{"compound": "hydroxylated monoclinic HfO2(001) surface (7.6 bridging OH/nm²)", "system": "F atom (bonded to 2 Hf of the surface) of reacted NF3 (split into NO (with O from the slab, on O) and 3 × F (on Hf)), surface concentration Γ = 0.95 nm⁻²", "method": "HSE06 ΔSCF on r2SCAN+rVV10 geometries", "remark": "not checked against measurements; other products may be lower", "core-level F 1s binding-energy shift (relative to F bonded to N in gaseous NF3) [eV]": -4.98}
{"compound": "bare (10-10) facet of hexagonal wurtzite ZnO", "system": "F atom (in F5W; bonded to W, and to Zn of the surface) of the adsorbed product of the step WF6 → WF5* + F*, surface concentration Γ = 0.75 nm⁻²", "method": "PBEsol ΔSCF on r2SCAN+rVV10 geometries", "remark": "not checked against measurements; the product may have lower forms; less sure, as electrons probably drifted into a level that the hole pulls down", "core-level F 1s binding-energy shift (relative to F bonded to W in gaseous WF6) [eV]": -2.30}
{"compound": "bare MgO(100) surface", "system": "F atom (in C5HF6O2; bonded to C; one of 6 alike) of reacted hexafluoroacetylacetone (enol) (split into C5HF6O2 (on Mg) and H (on O)), surface concentration Γ = 0.71 nm⁻²", "method": "PBEsol ΔSCF on r2SCAN+rVV10 geometries", "remark": "not checked against measurements; other products may be lower", "core-level F 1s binding-energy shift (relative to F bonded to C in gaseous Hhfac, a mean over 6 such atoms) [eV]": -1.51}
{"compound": "bare Ru(0001) slab", "system": "F atom (bonded to 3 Ru of the surface; one of 3 alike) of reacted ClF3 (split into Cl (on Ru) and 3 × F (on Ru)), surface concentration Γ = 0.99 nm⁻²", "method": "RPBE ΔSCF on r2SCAN+rVV10 geometries", "remark": "not checked against measurements; other products may be lower", "core-level F 1s binding-energy shift (relative to F bonded to Cl in gaseous ClF3, a mean over 3 such atoms, after adding the adsorbate-free surface's work function) [eV]": -4.91}
{"compound": "TiN(111), with a full layer of O in the places of the next N, and H on one O in three", "system": "F atom (in C4HF5, which has no bond to the surface; bonded to C; F-C 1.34 Å) of reacted hexafluorobutadiene (split into C4HF5 (with H from the slab, with no bond to the surface) and HF (with H from the slab, with no bond to the surface)), coverage 1.08 per nm²", "method": "RPBE ΔSCF on r2SCAN+rVV10 geometries", "remark": "not checked against measurements; an idealized termination; other products may be lower; a charge-transfer final state, so the main line may lie higher", "core-level F 1s binding-energy shift (relative to F bonded to C in gaseous C4F6, F-C 1.35 Å, after adding the adsorbate-free surface's work function) [eV]": -2.91}
{"compound": "pristine NiSi(010) in the Pnma setting with b as the smallest lattice parameter", "system": "F atom (in F4Ta; bonded to Ta, and to Si of the surface) of reacted TaF5 (split into F4Ta (on Si) and F (on Si)), surface concentration Γ = 0.89 nm⁻²", "method": "RPBE ΔSCF on r2SCAN+rVV10 geometries", "remark": "not checked against measurements; the thin slab distorts; the surface is metastable, as it has a lower form; other products may be lower", "core-level F 1s binding-energy shift (relative to F bonded to Ta in gaseous TaF5, a mean over 5 such atoms, after adding the adsorbate-free surface's work function) [eV]": -2.10}
{"compound": "cubic yttrium oxide", "system": "Ge_{Y}–F_{O}, charge +2, on the Y site with 6 O at 2.25 to 2.33 Å, atom: F with 3 Y at 2.26 to 2.32 Å, 4 O at 2.77 to 2.91 Å and 1 Ge at 2.89 Å, part of the defect", "method": "r2SCAN ΔSCF", "remark": "such values missed their lab check, which had only other elements", "core-level F 1s binding-energy shift (relative to F on O's site at charge +1) [eV]": -0.21, "initial-state part of the F 1s shift (relative to F on O's site at charge +1) [eV]": -0.23, "final-state (screening) part of the F 1s shift (relative to F on O's site at charge +1) [eV]": 0.02}
{"compound": "NH2/H-terminated AlN(10-10) (one NH2 on each top-layer Al, one H on each top-layer N)", "system": "F atom (bonded to Al of the surface; accepting an H bond from N) of reacted WF6 (split into F5H2NW (with NH2 from the slab, on N) and F (on Al)), surface concentration Γ = 1.08 nm⁻²", "method": "r2SCAN ΔSCF on r2SCAN+rVV10 geometries", "remark": "not checked against measurements; other products may be lower", "core-level F 1s binding-energy shift (relative to F bonded to W in gaseous WF6) [eV]": -4.34, "initial-state part of the F 1s shift (relative to F bonded to W in gaseous WF6) [eV]": -3.71, "final-state (screening) part of the F 1s shift (relative to F bonded to W in gaseous WF6) [eV]": -0.63}
{"compound": "GaAs(110), with one OH on each top Ga and one H on each top As", "system": "F atom (in F5W; bonded to W; F-W 1.87 Å) of the adsorbed product of the step O-H* + WF6 → O-WF5* + HF, coverage 0.74 per nm²", "method": "HSE06 ΔSCF on r2SCAN+rVV10 geometries", "remark": "not checked against measurements; the surface is metastable, as it has a lower form; the product may have lower forms; less sure, as electrons probably drifted into a level that the hole pulls down", "core-level F 1s binding-energy shift (relative to F bonded to W in gaseous WF6) [eV]": -3.65}
{"compound": "bare β-Si3N4(0001)", "system": "F atom (bonded to Si of the surface; F-surface Si 1.59 Å; one of 3 alike) of reacted SF6 (split into F2S (on N) and 4 × F (on Si)), coverage 0.67 per nm²", "method": "PBEsol ΔSCF on r2SCAN+rVV10 geometries", "remark": "not checked against measurements; the surface is metastable, as it has a lower form; other products may be lower", "core-level F 1s binding-energy shift (relative to F bonded to S in gaseous SF6) [eV]": -3.32}
{"compound": "bare Ir(111) slab", "system": "F atom (in F5W; bonded to W; F-W 1.83 Å; one of 2 alike) of the adsorbed product of the step WF6 → WF5* + F*, surface concentration Γ = 0.98 nm⁻²", "method": "r2SCAN ΔSCF on r2SCAN+rVV10 geometries", "remark": "not checked against measurements; the product may have lower forms", "core-level F 1s binding-energy shift (relative to F bonded to W in gaseous WF6, after adding the adsorbate-free surface's work function) [eV]": -3.41, "initial-state part of the F 1s shift (relative to F bonded to W in gaseous WF6, after adding the adsorbate-free surface's work function) [eV]": -0.67, "final-state (screening) part of the F 1s shift (relative to F bonded to W in gaseous WF6, after adding the adsorbate-free surface's work function) [eV]": -2.74}
{"compound": "4H-silicon carbide", "system": "F_{i}–B_{C}, 4H polytype, charge +2, on the C site with 4 Si at 1.89 Å, atom: F with 1 B at 1.41 Å and 1 Si at 1.85 Å, part of the defect", "method": "HSE06 ΔSCF on r2SCAN geometries", "remark": "such values missed their lab check, which had only other elements", "core-level F 1s binding-energy shift (relative to F on C's site at charge +1) [eV]": 1.72}
{"compound": "low-cristobalite SiO2 (101) facet carrying trimethylsilyloxy groups at 2.4/nm² and OH at 2.4/nm²", "system": "F atom (in a molecule with no bond to the surface; bonded to Cl; accepting an H bond from O; one of 2 alike) of intact adsorbed ClF3, surface concentration Γ = 0.61 nm⁻²", "method": "r2SCAN ΔSCF on r2SCAN+rVV10 geometries", "remark": "not checked against measurements; one of several forms of this termination; at best metastable, as a reacted form is lower", "core-level F 1s binding-energy shift (relative to F bonded to Cl in gaseous ClF3, F-Cl 1.71 Å) [eV]": -2.15, "initial-state part of the F 1s shift (relative to F bonded to Cl in gaseous ClF3, F-Cl 1.71 Å) [eV]": -0.73, "final-state (screening) part of the F 1s shift (relative to F bonded to Cl in gaseous ClF3, F-Cl 1.71 Å) [eV]": -1.42}
{"compound": "hydroxylated monoclinic ZrO2(-111), with 4.5 bridging OH per nm²", "system": "F atom (bonded to Zr of the surface) of reacted CF2 (split into CHFO (with OH from the slab, on Zr) and F (on Zr)), coverage 0.75 per nm²", "method": "r2SCAN ΔSCF on r2SCAN+rVV10 geometries", "remark": "not checked against measurements; other products may be lower", "core-level F 1s binding-energy shift (relative to F bonded to C in gaseous CF2) [eV]": -7.06, "initial-state part of the F 1s shift (relative to F bonded to C in gaseous CF2) [eV]": -4.46, "final-state (screening) part of the F 1s shift (relative to F bonded to C in gaseous CF2) [eV]": -2.60}
{"compound": "wurtzite gallium nitride", "space_group": "P6_3mc", "system": "Sc_{Ga}–F_{N}, charge +2, atom: F with 1 Sc at 2.09 Å and 3 Ga at 2.19 to 2.31 Å, part of the defect", "method": "r2SCAN ΔSCF", "remark": "such values missed their lab check, which had only other elements", "core-level F 1s binding-energy shift (relative to F on N's site at charge +2) [eV]": 0.49, "initial-state part of the F 1s shift (relative to F on N's site at charge +2) [eV]": 0.27, "final-state (screening) part of the F 1s shift (relative to F on N's site at charge +2) [eV]": 0.22}
{"compound": "beta-Ga2O3", "space_group": "C2/m", "system": "Ca on Ga's site next to F on O's site, charge 0, on the O site with 3 Ga at 1.84 to 1.94 Å and the Ga site with 6 O at 1.94 to 2.07 Å, atom: F with 2 Ga at 1.91 to 2.15 Å and 1 Ca at 2.25 Å, part of the defect", "method": "PBEsol ΔSCF on r2SCAN geometries", "remark": "such values missed their lab check, which had only other elements", "core-level F 1s binding-energy shift (relative to F on O's site at charge +1) [eV]": -0.32}
{"compound": "fluorite calcium fluoride", "system": "H_{i}–Y_{Ca}, charge 0, atom: F with 3 Ca at 2.26 to 2.40 Å and 1 Y at 2.28 Å, 2.3 Å from the defect", "method": "HSE06 ΔSCF on r2SCAN geometries", "remark": "such values missed their lab check, which had only other elements", "core-level F 1s binding-energy shift (relative to the perfect crystal) [eV]": 0.29}
{"compound": "TiSi2(001) (Strukturbericht C54, clean surface)", "system": "F atom (bonded to Ti of the surface) of reacted CF (split into C (on Si and Ti) and F (on Ti)), surface concentration Γ = 0.64 nm⁻²", "method": "RPBE ΔSCF on r2SCAN+rVV10 geometries", "remark": "not checked against measurements; the thin slab distorts; the surface is metastable, as it has a lower form; other products may be lower", "core-level F 1s binding-energy shift (relative to F bonded to H in gaseous HF, after adding the adsorbate-free surface's work function) [eV]": -6.95}
{"compound": "bare Rh(111)", "system": "F atom (bonded to S; one of 2 alike) of intact adsorbed SF4, coverage 1.01 per nm²", "method": "r2SCAN ΔSCF on r2SCAN+rVV10 geometries", "remark": "not checked against measurements", "core-level F 1s binding-energy shift (relative to F bonded to S in gaseous SF4, F-S 1.56 Å, after adding the adsorbate-free surface's work function) [eV]": -5.17, "initial-state part of the F 1s shift (relative to F bonded to S in gaseous SF4, F-S 1.56 Å, after adding the adsorbate-free surface's work function) [eV]": -1.69, "final-state (screening) part of the F 1s shift (relative to F bonded to S in gaseous SF4, F-S 1.56 Å, after adding the adsorbate-free surface's work function) [eV]": -3.48}
{"compound": "hydroxylated anatase TiO2 (001) facet with 4.7 singly coordinated OH groups per nm²", "system": "F atom (bonded to Cl, and to Ti of the surface) of intact adsorbed ClF3, surface concentration Γ = 0.78 nm⁻²", "method": "PBEsol ΔSCF on r2SCAN+rVV10 geometries", "remark": "not checked against measurements; the real surface's full reconstruction is left out; partly dissociated, with a bond stretched by over 18%; less sure, as electrons probably drifted into a level that the hole pulls down", "core-level F 1s binding-energy shift (relative to F bonded to Cl in gaseous ClF3, a mean over 3 such atoms) [eV]": -1.73}
{"compound": "bare cubic TaN(100), distorted", "system": "F atom (bonded to Ta of the surface) of adsorbed atomic F, coverage 0.65 per nm²", "method": "r2SCAN ΔSCF on r2SCAN+rVV10 geometries", "remark": "not checked against measurements; the thin slab distorts; the surface is metastable, as it has a lower form; the slab is probably too thin, so it may be 0.4 eV off", "core-level F 1s binding-energy shift (relative to F bonded to H in gaseous HF, after adding the adsorbate-free surface's work function) [eV]": -6.69, "initial-state part of the F 1s shift (relative to F bonded to H in gaseous HF, after adding the adsorbate-free surface's work function) [eV]": -1.74, "final-state (screening) part of the F 1s shift (relative to F bonded to H in gaseous HF, after adding the adsorbate-free surface's work function) [eV]": -4.95}
{"compound": "rutile germanium dioxide", "space_group": "P4_2/mnm", "system": "Ga_{Ge}–F_{O}, charge 0, atom: F with 2 Ge at 1.98 to 2.03 Å, 1 Ga at 2.07 Å and 1 O at 2.46 Å, part of the defect", "method": "HSE06 ΔSCF on r2SCAN geometries", "remark": "such values missed their lab check, which had only other elements", "core-level F 1s binding-energy shift (relative to F on O's site at charge +1) [eV]": -0.54}
{"compound": "tetragonal tin monoxide", "system": "v_{O}–F_{O}, charge +1, atom: F with 4 Sn at 2.30 to 2.44 Å and 3 O at 2.57 to 2.62 Å, part of the defect", "method": "PBEsol ΔSCF on r2SCAN geometries", "remark": "such values missed their lab check, which had only other elements", "core-level F 1s binding-energy shift (relative to F on O's site at charge +1) [eV]": -0.10}
{"compound": "gaseous fluorotrimethylsilane (SiMe3F)", "system": "F atom (bonded to Si), in the isolated-molecule limit", "method": "all-electron r2SCAN ΔSCF on r2SCAN+rVV10 geometries", "core-level F 1s binding-energy shift (relative to F bonded to H in gaseous HF) [eV]": -2.43}